First-principles data

With CCSD(T)//ωB97X-D3(BJ), we obtain for the polar dissociation of an isolated SeOF molecule to SeF⁺ and O⁻ by electron impact (remark: not checked against measurements) a thermodynamic threshold energy at 0 K of 12.72 eV.
With ωB97M-V//ωB97X-D3(BJ), we obtain for the gas-phase dissociative electron attachment e⁻ + SiMe(OH) → Si(OH) + CH3⁻ (remark: not checked against measurements) a thermodynamic threshold energy at 0 K of 3.18 eV.
With r2SCAN-D4//ωB97X-D3(BJ), we obtain for the gas-phase dissociative electron attachment e⁻ + AlHMe → AlH + CH3⁻ (remark: not checked against measurements) a thermodynamic threshold energy at 0 K of 2.23 eV.
Calculations on the gas-phase ion-pair formation e⁻ + GaMe2(O2CH) → GaMe2⁺ + O2CH⁻ + e⁻ with CCSD(T)//ωB97X-D3(BJ) (remark: not checked against measurements) yield a thermodynamic threshold energy at 0 K of 7.67 eV.
Calculations on the polar dissociation of an isolated IrF₂Cl₂ molecule to IrFCl₂⁺ and F⁻ by electron impact with r2SCAN-D4//ωB97X-D3(BJ) (remark: not checked against measurements; a ground state's spin is unsure) yield a thermodynamic threshold energy at 0 K of 10.07 eV.
With B2GP-PLYP-D3(BJ)//ωB97X-D3(BJ), we obtain for the gas-phase ion-pair formation e⁻ + MgH(vinyl) → Mg(vinyl)⁺ + H⁻ + e⁻ (remark: not checked against measurements) a thermodynamic threshold energy at 0 K of 9.04 eV.
Calculations on the gas-phase dissociative ionization e⁻ + PH(iPr) → PH⁺ + iPr + 2 e⁻ with ωB97M-V//ωB97X-D3(BJ) (remark: not checked against measurements) yield a thermodynamic threshold energy at 0 K of 12.65 eV.
Calculations on the gas-phase dissociative ionization e⁻ + SiPh → Si + Ph⁺ + 2 e⁻ with ωB97M-V//ωB97X-D3(BJ) (remark: not checked against measurements) yield a thermodynamic threshold energy at 0 K of 11.66 eV.
Calculations on the polar dissociation of an isolated CF₂Cl molecule to CF₂⁺ and Cl⁻ by electron impact with ωB97M-V//ωB97X-D3(BJ) (remark: not checked against measurements) yield a thermodynamic threshold energy at 0 K of 9.82 eV.
With r2SCAN-D4//ωB97X-D3(BJ), we obtain for the gas-phase dissociative ionization e⁻ + TeH(OMe) → TeH⁺ + OCH3 + 2 e⁻ (remark: not checked against measurements) a thermodynamic threshold energy at 0 K of 10.87 eV.
Calculations on the OH⁻ + NbO₂ fragmentation channel in DEA to gaseous NbO₂(OH) with ωB97M-V//ωB97X-D3(BJ) (remark: not checked against measurements) yield a thermodynamic threshold energy at 0 K of 3.31 eV.
With CCSD(T)//ωB97X-D3(BJ), we obtain for the gas-phase dissociative ionization e⁻ + RuClBr2 → RuBr2 + Cl⁺ + 2 e⁻ (remark: not checked against measurements) a thermodynamic threshold energy at 0 K of 15.37 eV.
With CCSD(T)//ωB97X-D3(BJ), we obtain for the gas-phase dissociative electron attachment e⁻ + EtCOOH → CH2C(O)OH + CH3⁻ (parent molecule: propionic acid) (remark: not checked against measurements) a thermodynamic threshold energy at 0 K of 3.62 eV.
Calculations on dissociative electron attachment to gas-phase CHF=CF forming CHFC⁻ + F (parent molecule: 1,2-difluorovinyl radical) with PBE0-D3(BJ)//ωB97X-D3(BJ) (remark: not checked against measurements) yield a thermodynamic threshold energy at 0 K of 2.76 eV.
Calculations on the gas-phase dissociative ionization e⁻ + GeMeBr → GeMe + Br⁺ + 2 e⁻ with B2GP-PLYP-D3(BJ)//ωB97X-D3(BJ) (remark: not checked against measurements) yield a thermodynamic threshold energy at 0 K of 15.25 eV.
Calculations on the gas-phase dissociative electron attachment e⁻ + Se(NEtMe)(OH) → Se(OH)⁻ + NEtMe with PBE0-D3(BJ)//ωB97X-D3(BJ) (remark: not checked against measurements) yield a thermodynamic threshold energy at 0 K of 0.49 eV.
With ωB97M-V//ωB97X-D3(BJ), we obtain for the electron-induced loss of a singly charged oxygen cation from gas-phase SnOI leaving neutral SnI and 2 free electrons (remark: not checked against measurements) a thermodynamic threshold energy at 0 K of 17.12 eV.
With B2GP-PLYP-D3(BJ)//ωB97X-D3(BJ), we obtain for the gas-phase dissociative ionization e⁻ + iBu → C3H6 + CH3⁺ + 2 e⁻ (parent molecule: isobutyl radical) (remark: not checked against measurements) a thermodynamic threshold energy at 0 K of 10.65 eV.
Calculations on the gas-phase dissociative ionization e⁻ + SnEtCl → SnEt + Cl⁺ + 2 e⁻ with ωB97M-V//ωB97X-D3(BJ) (remark: not checked against measurements) yield a thermodynamic threshold energy at 0 K of 16.98 eV.
With B2GP-PLYP-D3(BJ)//ωB97X-D3(BJ), we obtain for the electron-induced loss of a singly charged iodine cation from gas-phase LuI₃ leaving neutral LuI₂ and 2 free electrons (remark: not checked against measurements; includes a large, rough spin-orbit shift) a thermodynamic threshold energy at 0 K of 14.09 eV.
With ωB97M-V//ωB97X-D3(BJ), we obtain for the NCO⁻ + AlH fragmentation channel in DEA to gaseous AlH(NCO) (remark: not checked against measurements) a thermodynamic threshold energy at 0 K of 0.16 eV.
With r2SCAN-D4//ωB97X-D3(BJ), we obtain for the gas-phase dissociative ionization e⁻ + Mo(CO)3(PMe3) → Mo(CO)2(PMe3) + CO⁺ + 2 e⁻ (remark: not checked against measurements) a thermodynamic threshold energy at 0 K of 15.93 eV.
With r2SCAN-D4//ωB97X-D3(BJ), we obtain for the gas-phase dissociative ionization e⁻ + TaCl4(dmae) → TaCl3(dmae) + Cl⁺ + 2 e⁻ (dmae: 2-dimethylaminoethoxo) (remark: not checked against measurements) a thermodynamic threshold energy at 0 K of 17.12 eV.
With ωB97M-V//ωB97X-D3(BJ), we obtain for electron-impact dissociative attachment of SiCl₃(OCH₂CF₃) gas forming SiCl₂(OCH₂CF₃) and Cl⁻ (remark: not checked against measurements) a thermodynamic threshold energy at 0 K of 1.27 eV.